Simulation summary

[HSE06 on r2SCAN geometries] Si in Fd-3m, #227, N_Si at the 30° Shockley partial, Burgers vector 1/6⟨112⟩, line along ⟨110⟩, glide plane (111), core structure: glide set, with its core atoms paired along the line, one defect per 15.4 Å of line (remark: not checked against measurements): most stable charge state (at the core, Fermi level at mid-gap) = 0.00 e, most stable charge state (in the bulk, Fermi level at mid-gap) = 0.00 e, transition level above the bulk valence band (+1/0, at the core) = 0.33 eV, transition level above the bulk valence band (+1/0, in the bulk) = 0.45 eV, transition level above the bulk valence band (0/-1, in the bulk) = 0.94 eV
[HSE06] hydrogen interstitial (H_i) in amorphous In-Ga oxide with In:Ga = 1:5, 180-atom model no. 2 (remark: a learned potential made the glass; the activation energy is too high, to judge by measurements): long-range migration barrier from the deepest site (charge +1) = 1.34 eV
[harmonic transition-state theory on rev-vdW-DF2] reaction CHC* → CH* + C* on Al/Sc-terminated Al3Sc(111) precovered with 13.8 Al per nm², lateral cell area: 1.16 nm² (remark: this method missed its lab check on clean surfaces' barriers; the barrier may be too high, as the path starts above the reactants' lowest state): log10 of the forward rate constant in s⁻¹ (200 °C) = 4.1, log10 of the forward rate constant in s⁻¹ (300 °C) = 5.7, log10 of the forward rate constant in s⁻¹ (400 °C) = 6.9, log10 of the backward rate constant in s⁻¹ (300 °C, per site at unit coverages) = -2.7
[PBEsol on rescaled r2SCAN geometries] MoSi₂ in I4/mmm, #139, unsupported (001) film with a thickness of 0.39 nm, made, 3 atomic layers, Si termination top and bottom, bulk-truncated d_12(Si–Mo) = 1.29 Å (remark: the relaxation wasn't fully converged; functionals differ widely on its moments): largest atomic magnetic moment = 0.00 μB
[scalar-relativistic ωB97M-V] isolated neutral Cr–Fe atom pair, vs. E_cm, classical scattering on the repulsive part of V(r), lowest state found (remark: not checked against measurements): momentum-transfer cross section (at 100 eV) = 2.83 Å², momentum-transfer cross section (at 300 eV) = 1.79 Å², momentum-transfer cross section (at 1000 eV) = 0.994 Å², momentum-transfer cross section (at 3000 eV) = 0.520 Å²
[r2SCAN+rVV10//rev-vdW-DF2] bulk solid Mn(CO)₄(NO), C2/c molecular crystal with 2 formula units in the primitive unit cell (remark: the same calculation in rev-vdW-DF2 missed its lab check on differences between like compounds; melting and decomposition are ignored; the crystal's bond lengths may be wrong, to judge by measurements): log10 of the vapor pressure in Pa (-125 °C) = -6.9, log10 of the vapor pressure in Pa (-75 °C) = -1.3, log10 of the vapor pressure in Pa (-25 °C) = 2.0, log10 of the vapor pressure in Pa (25 °C) = 4.2, sublimation temperature at a vapor pressure of 1 Torr = 250 K
[dielectric-dependent range-separated hybrid r2SCAN] Pb on Sn's site in free-standing monolayer 1T-SnS2: most stable charge with Fermi level in mid gap = 0.00 e, highest stable charge = 0.00 e, lowest stable charge = -2 e
[ωB97M-V//ωB97X-D3(BJ)] gas-phase dissociative ionization e⁻ + InMe3(OH2) → InMe3⁺ + H2O + 2 e⁻ (remark: not checked against measurements): thermochemical threshold energy at 0 K = 8.46 eV
[r2SCAN+rVV10//rev-vdW-DF2] reaction Ru(acac)2(CO)2* → Ru(CH3C(O)CC(CH3)O)(acac)(CO)2* + H* on Al-terminated RuAl(100) precovered with 1.9 acac per nm², 1.61 nm² cell, acac: acetylacetonate (remark: the same calculation in rev-vdW-DF2 missed its lab check on clean surfaces' barriers; the barrier may be too high, as the path starts above the reactants' lowest state; the clean surface was searched harder than the layer): energy of the transition state less that on the clean surface, both relative to the gas = 0.70 eV
[transition-state theory on rev-vdW-DF2//r2SCAN+rVV10] amorphous SiO₂ with 4.1×10¹⁴ OH/cm², reaction [C2H2N3]* + Ru(tmm)(CO)3 → [C2H2N3]Ru(tmm)(CO)2* + CO (Ru(tmm)(CO)3 = tricarbonyl(trimethylenemethane)ruthenium) at a full inhibitor layer of 1,2,4-triazole (bound by triazole + OH* → C2H2N3* + H2O; 3.4 per nm²), less one molecule per cell,, 1.45 nm² slab cell, gas phase at 10 Pa (remark: not checked against measurements; from a constrained structure, not a true saddle; one patch of a glass that a learned potential made; the slab has a lower form; with estimated vibrations): log10 of the net rate per site in s⁻¹, ignoring competing reactions (150 °C) = -17.3, log10 of the net rate per site in s⁻¹, ignoring competing reactions (250 °C) = -14.1, log10 of the net rate per site in s⁻¹, ignoring competing reactions (350 °C) = -12.0
[LAK ΔSCF on r2SCAN geometries] low-density amorphous InGaZnO₄ (4.75 g/cm³), O atom (neighbours Ga at 1.84 Å (which has 3 O), Zn at 1.87 Å (4 O), Zn at 1.92 Å (4 O); 2.97 Å from the defect) at an O vacancy holding one H (charge -1; as H on metal; the missing O was bonded to 1 Ga and 3 Zn; nearest metals Ga at 1.7 Å, Zn at 1.8 Å, Zn at 2.1 Å, Ga at 3.7 Å and In at 3.7 Å) (remark: not checked against measurements; a learned potential made the glass; it may ionize in a larger cell; metals trap two of the electrons, and in HSE06 such forms are almost never as stable as charge +1; without the cell's charged background, about 0.2 eV higher per unit of positive charge): core-level O 1s binding-energy shift (relative to its element's mean in the defect-free film) = -0.87 eV
[PBE0-D3(BJ)//ωB97X-D3(BJ)] entrance-channel complex of the gas-phase NbBr₅ + AlI₃ → NbBr₄I + AlBrI₂ exchange reaction, multiplicity = 1 (remark: not checked against measurements): enthalpy at 298 K relative to the separated reactants = -58.3 kJ/mol
[rev-vdW-DF2] bare (0001)-oriented ruthenium surface, ordered monolayer of the phosphonic acid C4H11O3P (R-PO(OH)2 → RPO3* + H2, R = butyl), Γ = 3.17 molecules nm⁻², 1/cell (remark: this kind of calculation missed its lab check; such tilts were far too large): tilt of the tails from the surface normal = 77 degrees
[HSE06 on r2SCAN+rVV10 geometries] ZrO₂ in space group Pca2₁ (No. 29), +1% biaxially strained (001) film, homogeneous polarization reversal, O ions traversing the metal planes, Pbcm path (remark: not checked against measurements): switching barrier = 172.7 meV per formula unit
[PW6B95-D3(BJ)//ωB97X-D3(BJ)] the reactant complex of the gas-phase addition MoO2Br2 + CH3OH → MoO(CH3O)(OH)Br2, singlet (remark: not checked against measurements): enthalpy at 298 K relative to the separated reactants = -40.8 kJ/mol
[optB88-vdW//rev-vdW-DF2] SiClOC(CH₃)(CHC(CH₃)(O))* → acac* + SiCl* on the Si-terminated IrSi(011) surface (b < a < c), acac: acetylacetonate (remark: the same calculation in rev-vdW-DF2 missed its lab check): activation barrier from the adsorbed reactant = 1.20 eV
[r2SCAN + Boltzmann transport with a constant mean free path] KHg2-type Al₂Sr, r²SCAN meta-GGA geometry, axes labelled b, c, a from longest to shortest (remark: not checked against measurements): transverse orbital magnetoresistance Δρ/ρ (averaged over three axes, with field times mean free path at 100 T nm) = 2.5 %, transverse orbital magnetoresistance Δρ/ρ (averaged over three axes, with field times mean free path at 1000 T nm) = 110 %, longitudinal orbital magnetoresistance Δρ/ρ (averaged over three axes, with field times mean free path at 100 T nm) = 0.58 %, longitudinal orbital magnetoresistance Δρ/ρ (averaged over three axes, with field times mean free path at 1000 T nm) = 12 %
[r2SCAN-D4//ωB97X-D3(BJ)] the gas-phase dissociative electron attachment e⁻ + SeO(OH) → Se(OH) + O⁻ (remark: not checked against measurements): thermochemical threshold energy at 0 K = 2.85 eV
[optB88-vdW//rev-vdW-DF2] NCCN* → CCN* + N* on Ir(111) (remark: the same calculation in rev-vdW-DF2 missed its lab check): activation barrier from the adsorbed reactant = 0.92 eV
[PBEsol on HSE06 geometries] GaN, Al_Ga-Va_Ga pair, charge 0, spin 3/2, about Cs symmetry, nucleus: Ga with 4 N at 1.92 to 1.96 Å, 1.92 Å from the atom with the most spin, mean of 2 alike, the higher in isotropic coupling's size of 2 such: quadrupole coupling eQVzz/h of ⁶⁹Ga = 8.83 MHz, net spin on the atom (in its Voronoi cell) = 0.000 electrons
[transition-state theory on rev-vdW-DF2//r2SCAN+rVV10] W (110), bare, reaction MoCl5 → MoCl4* + Cl* at a full inhibitor layer of p-toluidine (bound by toluidine → C7H8N* + ½ H2; 2.0 per nm²), less one molecule per cell,, 1.48 nm² slab cell, gas phase at 10 Pa (remark: not checked against measurements; from a constrained structure, not a true saddle; other bonds change too; the product can fall back, so it assumes a further step that takes 1 s; with estimated vibrations): log10 of the net rate per site in s⁻¹, ignoring competing reactions (250 °C) = 1.4, log10 of the net rate per site in s⁻¹, ignoring competing reactions (400 °C) = 1.3, log10 of the net rate per site in s⁻¹, ignoring competing reactions (550 °C) = 1.3
[r2SCAN+rVV10] amorphous Si₃N₄ with surface densities of 4.3 NH₂ and 4.3 NH per nm², reaction N-H* + MoCl5 → N-MoCl4* + HCl at a full inhibitor layer of 1,2,4-triazole (bound by triazole + NH2* → C2H2N3* + NH3; 3.4 per nm²), slab cell with a surface area of 1.16 nm² (remark: one patch of a glass that a learned potential made; the slab has a lower form): reacting Mo-N distance at the transition state = 2.05 Å, reacting N-H distance at the transition state = 1.37 Å, reacting Mo-Cl distance at the transition state = 2.82 Å, reacting H-Cl distance at the transition state = 1.51 Å
[r2SCAN] additional Cl atom in a-WN, in one cell, at the most stable site, with nearby atoms W 2.40, W 2.40, N 2.52, N 2.68, W 3.05 Å away (remark: a most stable site has a host atom moved to another place, and a lower one may have been missed; a learned potential made the glass): Bader charge of Cl = -0.62 e, rough partial volume of Cl = 12.0 Å³, largest displacement of a host atom (one of W) = 1.59 Å
[r2SCAN+rVV10] α-AlF3(01-12) at its fivefold site, reaction Al(Me2amd)* + F* + H(Me2amd)(g) → Al(Me2amd)2* + HF(g) (Me2amd = N,N'-dimethylacetamidinate) at a top Al atom (originally bonded to 5 F), 1.92 nm² cell (remark: not checked against measurements; a state may be metastable): reaction energy of the ligand's uptake = 1.98 eV
[r2SCAN] bixbyite In₂O₃ in Ia-3, #206, Fe_In center, minimum-energy configuration at every charge state (remark: not checked against measurements): relaxation volume (charge 0) = -6.9 Å³
[rev-vdW-DF2//r2SCAN+rVV10] amorphous Al2O3 with 7.2 OH per nm², reaction O-H* + MoCp2H2 → O-MoH2(C5H5)* + CpH (MoCp2H2 = bis(cyclopentadienyl)dihydridomolybdenum) at a full inhibitor layer of acetylacetone (enol) (bound by Hacac + OH* → C5H7O2* + H2O; 3.6 per nm²), less one molecule per cell,, 1.11 nm² cell (remark: not checked against measurements; an unconfirmed saddle; one patch of a glass that a learned potential made; the slab has a lower form): transition-state energy (relative to the separated reactants) = 2.02 eV, activation barrier (from the adsorbed state) = 2.61 eV, shift of the transition-state energy by the inhibitor (inhibited less uninhibited surface, each at its best site) = 1.38 eV
[r2SCAN+rVV10] H2O adsorbed on TiN(111), with a full layer of NH in the places of the next N, coverage 1.08 per nm², intact (remark: an idealized termination): shortest hydrogen bond (O-H···N, from the adsorbate's H to the acceptor) = 2.32 Å, largest change in O-H bond length on adsorption = 0.011 Å
[r2SCAN-D4//ωB97X-D3(BJ)] polar dissociation of an isolated WHCl₅ molecule to WCl₅⁺ and H⁻ by electron impact (remark: not checked against measurements): thermochemical threshold energy at 0 K = 9.09 eV
[LAK + Landauer transport] junction of two (111)-oriented face-centered cubic copper crystals separated by 7 atomic planes of (110)-oriented body-centered cubic molybdenum, bottom layer first, near-coincidence cell with 10, 8 and 10 surface unit cells, strain no more than 1.1%, twist angles between neighbouring crystals' close-packed directions θ_1 = 6°, θ_2 = 6°, parallel lead orientations (no twin) (remark: the same calculation in r2SCAN missed its lab check on sharp joins of pure metals; an idealized interface): specific resistance = 2.18 fΩ m², mean electron reflection probability = 70.8 %, Landauer conductance per area = 0.3253 ×10¹⁵ S/m²
[HSE06] HfZrO4 in Pc, Al on Hf's site next to interstitial H, an ordered alloy, in its lowest form at each charge (remark: not checked against measurements): relaxation volume (charge -2, Fermi level at the valence band top) = 1.5 Å³, relaxation volume (charge -2, Fermi level at the conduction band bottom) = -2.0 Å³, slope of the formation energy with tensile biaxial strain in the (001) plane (charge -2, Fermi level at the valence band top) = 31 meV/%, slope of the formation energy with tensile strain under uniaxial stress along [100] (charge -2, Fermi level at the valence band top) = 6 meV/%
[r2SCAN] N_O in amorphous In-Ga-Zn-O (In:Ga:Zn = 4:1:1), site-averaged (remark: a learned potential made the glass; not checked against measurements, and a related check on crystals missed; the RPA puts such levels lower in energy): transition level below conduction band (+1/-1) = 0.35 eV
[r2SCAN molecular dynamics] single MoS₂ sheet, one impact of a neutral 15 eV Ar atom, incident along the normal, aimed at a point 0.1 Å from the highest atom, which is S, on a line that passes 0.10 Å from S at the top and 1.73 Å from Mo 1.6 Å below the top, slab at 0 K (remark: not checked against measurements; one trajectory, not a mean): number of the slab's bonds left broken = 0.00